{"compound": "Mg4CdSe5", "space_group": "P3m1", "method": "AMSET without the carriers' screening of phonons (r²SCAN's bands fitted to HSE06's, with spin-orbit coupling)", "relative contribution of polar optical phonons to electron scattering in the pure crystal at 900 K [%]": 95, "AMSET n-type PF_best/PF_worst at 900 K and the optimal doping for the best axis": 70.6, "AMSET-calculated best-axis power factor (PF) at 900 K, maximized over electron concentration [μW/(cm K²)]": 2.9, "electrical conductivity at an electron concentration of 10¹⁹ cm⁻³ and 900 K (AMSET) [S/cm]": 32, "AMSET-calculated mobility at 900 K for an electron concentration of 10¹⁹ cm⁻³ [cm²/(V s)]": 20}
{"compound": "chalcopyrite MgSnAs₂", "system": "temperature: 900, bands: hse06, carriers: electrons, doping: 19", "method": "AMSET without the carriers' screening of phonons (r²SCAN's bands fitted to HSE06's, with spin-orbit coupling)", "relative contribution of polar optical phonons to electron scattering in the pure crystal at 900 K [%]": 93, "1/τ_POP (electrons, pure crystal, 900 K) [per ps]": 37.7, "Seebeck coefficient calculated with AMSET at 900 K and an electron concentration of 10¹⁹ cm⁻³ [uV/K]": -170}
{"compound": "AgZnInTe₃", "space_group": "C222, orthorhombic", "system": "temperature: 900, bands: hse06, carriers: electrons, doping: 19", "method": "AMSET without the carriers' screening of phonons (r²SCAN's bands fitted to HSE06's, with spin-orbit coupling)", "relative contribution of polar optical phonons to electron scattering in the pure crystal at 900 K [%]": 92, "1/τ_POP (electrons, pure crystal, 900 K) [per ps]": 60.7, "Seebeck coefficient calculated with AMSET at 900 K and an electron concentration of 10¹⁹ cm⁻³ [uV/K]": -182}
{"compound": "sodium orthoantimonate", "space_group": "P2/c, monoclinic", "method": "AMSET without the carriers' screening of phonons (r²SCAN's bands fitted to HSE06's, with spin-orbit coupling)", "relative contribution of polar optical phonons to electron scattering in the pure crystal at 900 K [%]": 99, "AMSET n-type PF_best/PF_worst at 900 K and the optimal doping for the best axis": 1.3, "AMSET-calculated best-axis power factor (PF) at 900 K, maximized over electron concentration [μW/(cm K²)]": 1.9, "electrical conductivity at an electron concentration of 10¹⁹ cm⁻³ and 900 K (AMSET) [S/cm]": 8, "AMSET-calculated mobility at 900 K for an electron concentration of 10¹⁹ cm⁻³ [cm²/(V s)]": 5}
{"compound": "SnGeO₄", "space_group": "Cmmm, orthorhombic", "method": "AMSET without the carriers' screening of phonons (r²SCAN's bands fitted to HSE06's, with spin-orbit coupling)", "relative contribution of polar optical phonons to electron scattering in the pure crystal at 900 K [%]": 97, "AMSET n-type PF_best/PF_worst at 900 K and the optimal doping for the best axis": 1.4, "AMSET-calculated best-axis power factor (PF) at 900 K, maximized over electron concentration [μW/(cm K²)]": 3.2, "electrical conductivity at an electron concentration of 10¹⁹ cm⁻³ and 900 K (AMSET) [S/cm]": 35, "AMSET-calculated mobility at 900 K for an electron concentration of 10¹⁹ cm⁻³ [cm²/(V s)]": 22}
{"compound": "BaLu₂O₄", "space_group": "Pnma, orthorhombic", "method": "AMSET without the carriers' screening of phonons (r²SCAN's bands fitted to HSE06's, with spin-orbit coupling)", "relative contribution of polar optical phonons to electron scattering in the pure crystal at 900 K [%]": 99, "AMSET n-type PF_best/PF_worst at 900 K and the optimal doping for the best axis": 11.3, "AMSET-calculated best-axis power factor (PF) at 900 K, maximized over electron concentration [μW/(cm K²)]": 6.4, "electrical conductivity at an electron concentration of 10¹⁹ cm⁻³ and 900 K (AMSET) [S/cm]": 7, "AMSET-calculated mobility at 900 K for an electron concentration of 10¹⁹ cm⁻³ [cm²/(V s)]": 5}
{"compound": "LiScS₂", "space_group": "R-3m, rhombohedral", "method": "AMSET without the carriers' screening of phonons (r²SCAN's bands fitted to HSE06's, with spin-orbit coupling)", "relative contribution of polar optical phonons to electron scattering in the pure crystal at 900 K [%]": 98, "AMSET n-type PF_best/PF_worst at 900 K and the optimal doping for the best axis": 2.3, "AMSET-calculated best-axis power factor (PF) at 900 K, maximized over electron concentration [μW/(cm K²)]": 14.9, "electrical conductivity at an electron concentration of 10¹⁹ cm⁻³ and 900 K (AMSET) [S/cm]": 10, "AMSET-calculated mobility at 900 K for an electron concentration of 10¹⁹ cm⁻³ [cm²/(V s)]": 7}
{"compound": "spinel zinc gallate", "space_group": "Fd-3m, cubic", "method": "AMSET without the carriers' screening of phonons (r²SCAN's bands fitted to HSE06's, with spin-orbit coupling)", "relative contribution of polar optical phonons to electron scattering in the pure crystal at 900 K [%]": 98, "AMSET n-type PF_best/PF_worst at 900 K and the optimal doping for the best axis": 1.0, "AMSET-calculated best-axis power factor (PF) at 900 K, maximized over electron concentration [μW/(cm K²)]": 2.7, "electrical conductivity at an electron concentration of 10¹⁹ cm⁻³ and 900 K (AMSET) [S/cm]": 28, "AMSET-calculated mobility at 900 K for an electron concentration of 10¹⁹ cm⁻³ [cm²/(V s)]": 17}
{"compound": "CaCd₂Se₃", "space_group": "Imm2, orthorhombic", "method": "AMSET without the carriers' screening of phonons (r²SCAN's bands fitted to HSE06's, with spin-orbit coupling)", "relative contribution of polar optical phonons to electron scattering in the pure crystal at 900 K [%]": 94, "AMSET n-type PF_best/PF_worst at 900 K and the optimal doping for the best axis": 1.4, "AMSET-calculated best-axis power factor (PF) at 900 K, maximized over electron concentration [μW/(cm K²)]": 4.7, "electrical conductivity at an electron concentration of 10¹⁹ cm⁻³ and 900 K (AMSET) [S/cm]": 48, "AMSET-calculated mobility at 900 K for an electron concentration of 10¹⁹ cm⁻³ [cm²/(V s)]": 30}
{"compound": "Ba₃ZnO₄", "space_group": "R-3c, rhombohedral", "method": "AMSET without the carriers' screening of phonons (r²SCAN's bands fitted to HSE06's, with spin-orbit coupling)", "relative contribution of polar optical phonons to electron scattering in the pure crystal at 900 K [%]": 99, "AMSET n-type PF_best/PF_worst at 900 K and the optimal doping for the best axis": 1.1, "AMSET-calculated best-axis power factor (PF) at 900 K, maximized over electron concentration [μW/(cm K²)]": 3.5, "electrical conductivity at an electron concentration of 10¹⁹ cm⁻³ and 900 K (AMSET) [S/cm]": 3, "AMSET-calculated mobility at 900 K for an electron concentration of 10¹⁹ cm⁻³ [cm²/(V s)]": 2}
{"compound": "CaLu₂O₄", "space_group": "Pnma, orthorhombic", "method": "AMSET without the carriers' screening of phonons (r²SCAN's bands fitted to HSE06's, with spin-orbit coupling)", "relative contribution of polar optical phonons to electron scattering in the pure crystal at 900 K [%]": 100, "AMSET n-type PF_best/PF_worst at 900 K and the optimal doping for the best axis": 4.0, "AMSET-calculated best-axis power factor (PF) at 900 K, maximized over electron concentration [μW/(cm K²)]": 3.0, "electrical conductivity at an electron concentration of 10¹⁹ cm⁻³ and 900 K (AMSET) [S/cm]": 4, "AMSET-calculated mobility at 900 K for an electron concentration of 10¹⁹ cm⁻³ [cm²/(V s)]": 2}
{"compound": "magnesium orthogermanate", "space_group": "Fd-3m, cubic", "method": "AMSET without the carriers' screening of phonons (r²SCAN's bands fitted to HSE06's, with spin-orbit coupling)", "relative contribution of polar optical phonons to electron scattering in the pure crystal at 900 K [%]": 99, "AMSET n-type PF_best/PF_worst at 900 K and the optimal doping for the best axis": 1.0, "AMSET-calculated best-axis power factor (PF) at 900 K, maximized over electron concentration [μW/(cm K²)]": 2.4, "electrical conductivity at an electron concentration of 10¹⁹ cm⁻³ and 900 K (AMSET) [S/cm]": 19, "AMSET-calculated mobility at 900 K for an electron concentration of 10¹⁹ cm⁻³ [cm²/(V s)]": 12}
{"compound": "Mg₂Ge₂As₃P", "space_group": "C2, monoclinic", "system": "temperature: 900, carriers: electrons, doping: 19", "method": "r2SCAN", "relative contribution of polar optical phonons to electron scattering in the pure crystal at 900 K [%]": 82, "1/τ_POP (electrons, pure crystal, 900 K) [per ps]": 74.9, "electrical conductivity at an electron concentration of 10¹⁹ cm⁻³ and 900 K (AMSET) [S/cm]": 41, "electron deformation potential [eV]": 4.5, "high-frequency dielectric constant used as input to AMSET": 9.6, "total (electronic + ionic) dielectric constant passed to AMSET": 11.7}
{"compound": "cubic pyrochlore yttrium pyrogermanate", "method": "AMSET without the carriers' screening of phonons (r²SCAN's bands fitted to HSE06's, with spin-orbit coupling)", "relative contribution of polar optical phonons to electron scattering in the pure crystal at 900 K [%]": 97, "AMSET n-type PF_best/PF_worst at 900 K and the optimal doping for the best axis": 1.0, "AMSET-calculated best-axis power factor (PF) at 900 K, maximized over electron concentration [μW/(cm K²)]": 2.5, "electrical conductivity at an electron concentration of 10¹⁹ cm⁻³ and 900 K (AMSET) [S/cm]": 19, "AMSET-calculated mobility at 900 K for an electron concentration of 10¹⁹ cm⁻³ [cm²/(V s)]": 12}
{"compound": "CdZn3O4", "space_group": "P-43m", "method": "AMSET without the carriers' screening of phonons (r²SCAN's bands fitted to HSE06's, with spin-orbit coupling)", "relative contribution of polar optical phonons to electron scattering in the pure crystal at 900 K [%]": 89, "AMSET n-type PF_best/PF_worst at 900 K and the optimal doping for the best axis": 1.0, "AMSET-calculated best-axis power factor (PF) at 900 K, maximized over electron concentration [μW/(cm K²)]": 4.1, "electrical conductivity at an electron concentration of 10¹⁹ cm⁻³ and 900 K (AMSET) [S/cm]": 49, "AMSET-calculated mobility at 900 K for an electron concentration of 10¹⁹ cm⁻³ [cm²/(V s)]": 30}
{"compound": "CaCu₂O₄", "space_group": "I4₁/a, tetragonal", "method": "AMSET without the carriers' screening of phonons (r²SCAN's bands fitted to HSE06's, with spin-orbit coupling)", "relative contribution of polar optical phonons to electron scattering in the pure crystal at 900 K [%]": 97, "AMSET n-type PF_best/PF_worst at 900 K and the optimal doping for the best axis": 1.1, "AMSET-calculated best-axis power factor (PF) at 900 K, maximized over electron concentration [μW/(cm K²)]": 7.8, "electrical conductivity at an electron concentration of 10¹⁹ cm⁻³ and 900 K (AMSET) [S/cm]": 5, "AMSET-calculated mobility at 900 K for an electron concentration of 10¹⁹ cm⁻³ [cm²/(V s)]": 3}
{"compound": "Y4Al4O11", "space_group": "P1", "method": "AMSET without the carriers' screening of phonons (r²SCAN's bands fitted to HSE06's, with spin-orbit coupling)", "relative contribution of polar optical phonons to electron scattering in the pure crystal at 900 K [%]": 98, "AMSET n-type PF_best/PF_worst at 900 K and the optimal doping for the best axis": 1.8, "AMSET-calculated best-axis power factor (PF) at 900 K, maximized over electron concentration [μW/(cm K²)]": 1.9, "electrical conductivity at an electron concentration of 10¹⁹ cm⁻³ and 900 K (AMSET) [S/cm]": 1, "AMSET-calculated mobility at 900 K for an electron concentration of 10¹⁹ cm⁻³ [cm²/(V s)]": 1}
{"compound": "Mg₂CdZn₂Te₅", "space_group": "I-4m2, tetragonal", "method": "AMSET without the carriers' screening of phonons (r²SCAN's bands fitted to HSE06's, with spin-orbit coupling)", "relative contribution of polar optical phonons to electron scattering in the pure crystal at 900 K [%]": 95, "AMSET n-type PF_best/PF_worst at 900 K and the optimal doping for the best axis": 1.5, "AMSET-calculated best-axis power factor (PF) at 900 K, maximized over electron concentration [μW/(cm K²)]": 4.9, "electrical conductivity at an electron concentration of 10¹⁹ cm⁻³ and 900 K (AMSET) [S/cm]": 97, "AMSET-calculated mobility at 900 K for an electron concentration of 10¹⁹ cm⁻³ [cm²/(V s)]": 60}
{"compound": "lutetium tellurate", "space_group": "P4₂/mnm, tetragonal", "method": "AMSET without the carriers' screening of phonons (r²SCAN's bands fitted to HSE06's, with spin-orbit coupling)", "relative contribution of polar optical phonons to electron scattering in the pure crystal at 900 K [%]": 97, "AMSET n-type PF_best/PF_worst at 900 K and the optimal doping for the best axis": 1.2, "AMSET-calculated best-axis power factor (PF) at 900 K, maximized over electron concentration [μW/(cm K²)]": 2.7, "electrical conductivity at an electron concentration of 10¹⁹ cm⁻³ and 900 K (AMSET) [S/cm]": 4, "AMSET-calculated mobility at 900 K for an electron concentration of 10¹⁹ cm⁻³ [cm²/(V s)]": 3}
{"compound": "La₃CuGeSe₇", "space_group": "P6₃, hexagonal", "method": "AMSET without the carriers' screening of phonons (r²SCAN's bands fitted to HSE06's, with spin-orbit coupling)", "relative contribution of polar optical phonons to electron scattering in the pure crystal at 900 K [%]": 96, "AMSET n-type PF_best/PF_worst at 900 K and the optimal doping for the best axis": 4.3, "AMSET-calculated best-axis power factor (PF) at 900 K, maximized over electron concentration [μW/(cm K²)]": 10.6, "electrical conductivity at an electron concentration of 10¹⁹ cm⁻³ and 900 K (AMSET) [S/cm]": 7, "AMSET-calculated mobility at 900 K for an electron concentration of 10¹⁹ cm⁻³ [cm²/(V s)]": 4}
{"compound": "Cd₂PI", "space_group": "I-42d, tetragonal", "method": "AMSET without the carriers' screening of phonons (r²SCAN's bands fitted to HSE06's, with spin-orbit coupling)", "relative contribution of polar optical phonons to electron scattering in the pure crystal at 900 K [%]": 97, "AMSET n-type PF_best/PF_worst at 900 K and the optimal doping for the best axis": 1.2, "AMSET-calculated best-axis power factor (PF) at 900 K, maximized over electron concentration [μW/(cm K²)]": 3.0, "electrical conductivity at an electron concentration of 10¹⁹ cm⁻³ and 900 K (AMSET) [S/cm]": 53, "AMSET-calculated mobility at 900 K for an electron concentration of 10¹⁹ cm⁻³ [cm²/(V s)]": 33}
{"compound": "La6WO12", "space_group": "R-3", "method": "AMSET without the carriers' screening of phonons (r²SCAN's bands fitted to HSE06's, with spin-orbit coupling)", "relative contribution of polar optical phonons to electron scattering in the pure crystal at 900 K [%]": 71, "AMSET n-type PF_best/PF_worst at 900 K and the optimal doping for the best axis": 1.5, "AMSET-calculated best-axis power factor (PF) at 900 K, maximized over electron concentration [μW/(cm K²)]": 0.3, "electrical conductivity at an electron concentration of 10¹⁹ cm⁻³ and 900 K (AMSET) [S/cm]": 0.00, "AMSET-calculated mobility at 900 K for an electron concentration of 10¹⁹ cm⁻³ [cm²/(V s)]": 0.0}
{"compound": "Lu3CuGeSe7", "space_group": "P63", "method": "AMSET without the carriers' screening of phonons (r²SCAN's bands fitted to HSE06's, with spin-orbit coupling)", "relative contribution of polar optical phonons to electron scattering in the pure crystal at 900 K [%]": 92, "AMSET n-type PF_best/PF_worst at 900 K and the optimal doping for the best axis": 3.5, "AMSET-calculated best-axis power factor (PF) at 900 K, maximized over electron concentration [μW/(cm K²)]": 11.5, "electrical conductivity at an electron concentration of 10¹⁹ cm⁻³ and 900 K (AMSET) [S/cm]": 18, "AMSET-calculated mobility at 900 K for an electron concentration of 10¹⁹ cm⁻³ [cm²/(V s)]": 11}
{"compound": "Sr3Ga2O6", "space_group": "I4/mmm", "method": "AMSET without the carriers' screening of phonons (r²SCAN's bands fitted to HSE06's, with spin-orbit coupling)", "relative contribution of polar optical phonons to electron scattering in the pure crystal at 900 K [%]": 99, "AMSET n-type PF_best/PF_worst at 900 K and the optimal doping for the best axis": 138.8, "AMSET-calculated best-axis power factor (PF) at 900 K, maximized over electron concentration [μW/(cm K²)]": 3.0, "electrical conductivity at an electron concentration of 10¹⁹ cm⁻³ and 900 K (AMSET) [S/cm]": 9, "AMSET-calculated mobility at 900 K for an electron concentration of 10¹⁹ cm⁻³ [cm²/(V s)]": 6}